First-principles data

formula; system; theory; remark; result
gas-phase dissociation SnMe(OMe)2 → Sn(OMe)2 + CH3; -; ωB97M-V//ωB97X-D3(BJ); not checked against measurements; bond dissociation energy at 0 K 0.78 eV
Ir(111), with a quarter layer of O in fcc hollows (2×2); "Cl atom (bonded to Si, and to Ir of the surface; one of 2 alike) of intact adsorbed SiHCl3, coverage 0.98 per nm²"; r²SCAN ΔSCF on r²SCAN+rVV10 geometries; "not checked against measurements; partly dissociated, with a bond stretched by over 18%; at best metastable, as a reacted form is lower"; "core-level Cl 2p3/2 binding-energy shift (relative to Cl bonded to Si in gaseous SiHCl3, after adding the adsorbate-free surface's work function) -2.86 eV; initial-state part of the Cl 2p3/2 shift (relative to Cl bonded to Si in gaseous SiHCl3, after adding the adsorbate-free surface's work function) 0.31 eV; final-state (screening) part of the Cl 2p3/2 shift (relative to Cl bonded to Si in gaseous SiHCl3, after adding the adsorbate-free surface's work function) -3.17 eV"
reaction Ru(acac)3* → Ru(CH3C(O)CHC(CH2)O)(acac)2* + H* on Ru(0001) precovered with 1.3 acac per nm²; 1.59 nm² cell, acac: acetylacetonate; r²SCAN+rVV10//rev-vdW-DF2; "the same calculation in rev-vdW-DF2 missed its lab check on clean surfaces' barriers; any barrier to entering the layer is left out"; energy of the transition state relative to the gas-phase reactant -2.90 eV
α-cristobalite SiO2(101) with 4.9 single silanols per nm²; reaction O-H* + SiPh(OMe)3 → O-Si(OMe)3* + C6H6 (first ligand exchange), 1.63 nm² cell; r²SCAN+rVV10; -; "H-C distance at the transition state (a bond that the reaction forms) 1.29 Å; Si-O distance at the transition state (a bond that the reaction forms) 1.94 Å; O-H distance at the transition state (a bond that the reaction breaks) 1.29 Å; Si-C distance at the transition state (a bond that the reaction breaks) 2.03 Å; lower bound on the transition state's imaginary frequency 836 cm-1"
Bi on Sn's site in free-standing monolayer 1T-SnSe2; -; dielectric-dependent range-separated hybrid r²SCAN; such values missed their lab check; "transition level above valence band (+1/0) 0.80 eV; transition level below conduction band (+1/0) 1.56 eV; transition level relative to the vacuum level (+1/0) -6.25 eV; transition level above valence band (0/-1) 1.17 eV; transition level below conduction band (0/-1) 1.19 eV; transition level relative to the vacuum level (0/-1) -5.88 eV"
gas-phase ion-pair formation e⁻ + Cu(acac)(PF3) → Cu(acac)⁺ + PF3⁻ + e⁻; acac: acetylacetonato; PBE0-D3(BJ)//ωB97X-D3(BJ); "not checked against measurements; the double hybrid and the other functionals disagree"; thermochemical threshold energy at 0 K 9.17 eV
bare TiN(100); full inhibitor layer of (diethylamino)trimethylsilane (bound by SiMe3(NEt2) → SiC7H18N* + ½ H2), 1.78 nm² cell, 1.7 molecules per nm²; r²SCAN+rVV10; this layer may not form; work function 2.76 eV
the reaction HCO* → CH* + O* on Co/Si-terminated CoSi(100) precovered with 13.7 Si per nm²; 1.17 nm² cell; harmonic transition-state theory on RPBE//rev-vdW-DF2; "the surface itself rearranges; the barrier may be far too high, as the path may not begin at the reactant's lowest pose"; "log10 of the forward rate constant in s⁻¹ (200 °C) -2.1; log10 of the forward rate constant in s⁻¹ (300 °C) 0.6; log10 of the forward rate constant in s⁻¹ (400 °C) 2.5"
gas-phase reaction ReCp(vtms)(CO)2 → ReCp(CO)2 + SiMe3(vinyl); vtms: vinyltrimethylsilane; a collision-limit estimate on ωB97M-V//PBE0-D3(BJ); not checked against measurements; "log10 of an upper bound on the high-pressure rate constant in s⁻¹ (200 °C) -4.6; log10 of an upper bound on the high-pressure rate constant in s⁻¹ (300 °C) -0.2; log10 of an upper bound on the high-pressure rate constant in s⁻¹ (400 °C) 2.8"
gaseous SiMe2(OMe)2; -; PBE0-D3(BJ); -; "dipole moment 0.25 D; HOMO energy -7.86 eV; computed HOMO-LUMO gap 7.67 eV; zero-point energy 418.0 kJ/mol; standard entropy at 298 K 431 J/(mol K); harmonic wavenumber of the strongest infrared band 1143 cm-1"
CoSi2 (113); unreconstructed fluorite lattice, miscut from (111), terraces capped by a whole Si-Co-Si triple layer, third most favourable edge in PBEsol with chemical potentials halfway between their limits, 4-coordinate Co as the most undercoordinated atom, 1 Si atom missing per repeat compared with the bulk and terraces; r²SCAN+rVV10 on rescaled PBEsol geometries; not checked against measurements; work function 4.18 eV
one Ir atom adsorbed on the Cu(110) slab with an applied equibiaxial tensile strain of 3%; -; transition-state theory on RPBE with r²SCAN+rVV10's prefactor; "not checked against measurements; the adatom is metastable, as it's lower once it enters or rearranges the surface; the prefactor is assumed, and may be tenfold off"; "rate per path of exchange with a surface atom (25 °C) 2.3e+07 s⁻¹; rate per path of exchange with a surface atom (100 °C) 2.2e+08 s⁻¹; rate per path of exchange with a surface atom (250 °C) 3e+09 s⁻¹; rate per path of exchange with a surface atom (400 °C) 1.3e+10 s⁻¹"